Computed values

Task: estimate the r2SCAN result for an O atom (bonded to 2 In and 1 Zn; 3.23 Å from the defect) at an O vacancy holding one H (charge +1; as H on metal; the missing O was bonded to 3 In and 1 Ga; nearest metals Ga at 1.9 Å, In at 2.5 Å, In at 2.5 Å, In at 2.6 Å and Ga at 3.3 Å) in low-density non-crystalline InGaZnO4 (mass density 5.53 g/cm³) (remark: not checked against measurements; a learned potential made the glass; without the cell's charged background, about 0.2 eV higher per unit of positive charge; with the core hole its sign may differ).
Answer: O 1s binding energy shift in the initial-state approximation, relative to the O mean in the pristine film -0.40 eV and initial-state ΔBE(O 1s) vs. the same atom without the defect -0.03 eV